Calculations on CaCl<sub>2</sub>·4H<sub>2</sub>O (No. 14) with r²SCAN+rVV10 yield an electron mass (at 8° from c) of 0.45 m_e, an electron mass (at 8° from the normal to the bc plane) of 0.48 m_e and an electron mass (along b) of 0.51 m_e.

Calculations on La2 Ni1 O6 Pd1 (No. 12) with r²SCAN+U yield a calculated least direct gap slope with log volume of -2.81 eV, a log moment slope with log volume of 0.18 and a hydrostatic bulk modulus of 166 GPa.

Calculations on Mo1 Zn5 Zr6 (No. 65) with r²SCAN yield a volume of 18 Å³ per atom.

Calculations on Li1 Pb1 Yb1 (No. 187) with r²SCAN yield a sizes of spin moments (with spin-orbit coupling, Yb) of 0.14 μB.

Calculations on Al1 Cr4 Mo1 (No. 216) with r²SCAN yield an electrons per atom (filled shells, Mo 4d) of 5.3, a band centre from the Fermi level (filled shells, Mo 4d) of -2.58 eV, an electrons per atom (filled shells, Cr 3d) of 5.2, a band centre from the Fermi level (filled shells, Cr 3d) of -2.31 eV, an electrons per atom (filled shells, Al 3p) of 2.3 and a band centre from the Fermi level (filled shells, Al 3p) of -3.65 eV.

With r²SCAN, we obtain for Na1 O4 S1 Tl1 (No. 159) a distance to the next valence band of 0.12 eV.

With r²SCAN+U, we obtain for FeIn2TiO6 (P1) (remark: Some of its fitted couplings may be false, so none of these values can be relied on) a mean spins with what they induce (Fe) of 4 μB.

With r²SCAN+rVV10 shifted to the HSE06 gap, we obtain for Cl1 I2 Y2 (No. 12) a refractive index at long wavelengths of 2.76, an electronic permittivity of 7.60, a refractive index at 589 nm of 2.13, a birefringence at long wavelengths of 0.276, a birefringence at 589 nm of 0.700 and an onset of direct absorption at 1 per μm of 1.19 eV.

Calculations on Cs(H2SeO3)(HSeO3) (P1) with r²SCAN yield a mean electron effective mass of 3.00 electron masses.

Calculations on rubidium ozonide (RbO<sub>3</sub>) (No. 14) with r²SCAN yield a nearest neighbours (O–O) of 1.34 Å and a nearest neighbours (Rb–O) of 2.94 Å.

With HSE, we obtain for Cu3 Na2 O4 (No. 12) a sizes of the largest moments within atomic spheres (Cu) of 0.68 μB and a sizes of the largest moments within atomic spheres (O) of 0.23 μB.

Calculations on As2 Ca1 Sb2 Sr1 (No. 6) with r²SCAN+rVV10 yield a quadrupole coupling size (Ca) of 0.432 MHz and a highest NQR line (Ca) of 0.085 MHz.